Computed values

a film of ThRh$_3$(111) on ZrS$_2$(0001) was studied in r2SCAN+rVV10 with HSE06 band edges (remark: this method failed a lab check: a barrier's change between two metals on one substrate), where its n-type SBH equals 0.24 eV and its p-type SBH equals 1.43 eV. Within r2SCAN+rVV10 with HSE06 band edges, a film of NiSi(111) on Al$_2$Ge$_2$O$_7$(100) (remark: this method failed a lab check: a barrier's change between two metals on one substrate) is found to have an n-type SBH of 2.52 eV and a p-type SBH of 3.14 eV. Within DFT (r2SCAN), Ga_Si substitutional impurity at the NiSi$_2$(110)∥Si(110) interface (2D concentration of 1.59×10¹⁴ atoms per cm²) (remark: an idealized interface; this method failed its lab check) is found to have an electron barrier height of 0.34 eV and a p-type Schottky barrier height of 0.44 eV. InP(100) with a Ti$_2$AlC overlayer was studied in r2SCAN with HSE06 band edges (remark: this method failed a lab check: a barrier's change between two contacts on one III–V crystal; this method failed a lab check: a barrier's change between two nitrides or other such compounds on Si or Ge), where its n-type SBH equals 0.19 eV and its p-type SBH equals 1.15 eV. Within r2SCAN+rVV10 with HSE06 band edges, a film of CuS$_2$(100) on CaZn$_2$As$_2$(10-11) (remark: this method failed a lab check: a barrier's change between two metals on one substrate) is found to have an n-type SBH of 1.45 eV and a p-type SBH of -0.24 eV. Within DFT (r2SCAN), the NiSi$_{0.5}$Ge$_{0.5}$(010)/Si$_{0.5}$Ge$_{0.5}$(001) interface (remark: an idealized interface; this method failed its lab check) is found to have an electron barrier height of 0.54 eV and a p-type Schottky barrier height of 0.06 eV. Within r2SCAN+rVV10 with HSE06 band edges, Ga(010) bonded to polar orthorhombic hafnia-type HfO$_2$(110) is found to have an n-type SBH of 2.21 eV. Si(110) with a Ni$_2$Si overlayer, with interfacial Au was studied in r2SCAN with HSE06 band edges (remark: this method failed its lab check), where its n-type SBH equals 0.51 eV and its p-type SBH equals 0.60 eV. Within r2SCAN with HSE06 band edges, InAs(100) with a TiCr$_2$ overlayer (remark: this method failed its lab check) is found to have an n-type SBH of -0.33 eV and a p-type SBH of 0.58 eV. Zr$_{0.9}$Zn$_{0.1}$O$_{1.9}$ on GaN was studied in r2SCAN with hybrid band edges (remark: a learned potential made the glass; this method failed a lab check: barrier for electrons), where its E$_c$(Zr$_{0.9}$Zn$_{0.1}$O$_{1.9}$) - E$_c$(GaN) equals 1.322 eV. Within r2SCAN+rVV10 with HSE06 band edges, a film of Fe$_4$N(110) on Ga$_2$AsP(100) [zincblende (110)] (remark: this method failed a lab check: a barrier's change between two metals on one substrate) is found to have an n-type SBH of 1.29 eV and a p-type SBH of 0.47 eV. Within r2SCAN+rVV10 with HSE06 band edges, the V₂AlC (0001) (P6₃/mmc)/Rb₂PtCl₆ (111) (Fm-3m) interface (remark: this method failed a lab check: a barrier's change between two metals on one substrate) is found to have an n-type SBH of 0.99 eV and a p-type SBH of 2.02 eV.